Calculated properties

## otherwise hydrogen-covered silicon (001)-(2×1) surface, reaction H2O(g) → OH* + H* (dissociative adsorption) at the two atoms of one dimer (bare Si and bare Si), 2.36 nm² cell
r2SCAN+rVV10 results
zero-point correction to the activation barrier (from the adsorbed state): -0.15 eV
zero-point correction to the transition-state energy (relative to the separated reactants): -0.05 eV
zero-point correction to the adsorption energy before reaction: 0.10 eV
zero-point correction to the reaction energy (from the separated reactants to the product): 0.01 eV

## OH-terminated α-cristobalite SiO2(101) with 4.9 OH nm⁻² as single silanols, reaction O-AlMe(OiPr)* + NH2 → O-Al(OiPr)(CH2)* + NH3 (hydrogen abstraction by a radical; following O-H* + AlMe2(OiPr) → O-AlMe(OiPr)* + CH4; the grafted Al is bonded to one O and one OH of the surface), 1.63 nm² cell
r2SCAN+rVV10 results
zero-point correction to the activation barrier (from the adsorbed state): -0.04 eV
zero-point correction to the transition-state energy (relative to the separated reactants): -0.03 eV
zero-point correction to the reaction energy (from the separated reactants to the separated products): 0.06 eV